Simulation summary

compound & symmetry & case & method & calculated lowest direct band-gap energy E_dir [eV] \\
\hline
Hg3 Se2 Te3 Zn2 (010) surface & Cm & 8.7 Å thick & PBEsol+D3(BJ) & 1.189 \\